r2SCAN predicts that orthorhombic Cu2Rh3Lu3Mg (space group Amm2, orthorhombic) ((001)-plane biaxial strain: +1.6%, cell clamped out of plane) has a mean nearest-neighbour (NN) spacing of 2.683 Å, a minimum first-shell distance around Rh of 2.593 Å and a first-shell Rh bond distance (max.) of 2.933 Å.

PBEsol gives hexagonal Au5La (space group P6/mmm, hexagonal) (at the lattice parameters of PuAu5) a mean nearest-neighbour (NN) spacing of 2.835 Å and a ⟨d⟩ from the La site to its 18 NNs of 3.449 Å.

r2SCAN predicts that Ta2W7 (space group P-3m1) (on the lattice of V2W7) has a mean nearest-neighbour (NN) spacing of 2.691 Å and a ⟨d⟩ from the Ta site to its 8 NNs of 2.718 Å.

r2SCAN gives tetragonal Pd8TeS (space group P-4, tetragonal) (shear strain of +1.5% between the [110] and [001] directions) a mean nearest-neighbour (NN) spacing of 2.428 Å, a minimum first-shell distance around Pd of 2.389 Å and a first-shell Pd bond distance (max.) of 2.571 Å.

r2SCAN predicts that tetragonal Pt9FeMo2 (space group P4/mmm, tetragonal) (at the lattice parameters of Cr2FePt9) has a mean nearest-neighbour (NN) spacing of 2.739 Å and a ⟨d⟩ from the Mo site to its 12 NNs of 2.758 Å.

r2SCAN gives tetragonal Pb4S2SeTe (space group I-42m, tetragonal) (at the lattice parameters of Hg4S2SeTe) a mean nearest-neighbour (NN) spacing of 2.619 Å and a ⟨d⟩ from the Pb site to its 4 NNs of 2.676 Å.

r2SCAN gives monoclinic HgPb2Se2Cl2 (space group C2/m, monoclinic) (at the lattice parameters of Pb2HgS2Cl2) a mean nearest-neighbour (NN) spacing of 2.749 Å and a mean radius of the first coordination shell around the selenium site of 2.421 Å.

r2SCAN gives monoclinic Ga2AlMn3Sc6C3 (space group C2/m, monoclinic) (-2.4% axial strain along [100] at fixed cross-section) a mean nearest-neighbour (NN) spacing of 2.203 Å, a minimum first-shell distance around C of 1.817 Å and a first-shell C bond distance (max.) of 1.822 Å.